DFT results

formula & system & method & zero-point correction to the activation barrier (from the adsorbed state) [eV] & zero-point correction to the transition-state energy (relative to the separated reactants) [eV] & zero-point correction to the adsorption energy before reaction [eV] \\
\hline
slab of Ge(111) whose top-layer atoms are each capped with one H & etch step (*Ge)GeF3 + H2O(g) → *GeH + GeF3(OH)(g) (H2O breaking the last Ge-Ge back bond; once the site has reacted with 2 HF), simulation box with 1.25 nm² in-plane area & r2SCAN+rVV10 & -0.17 & -0.12 & 0.06 \\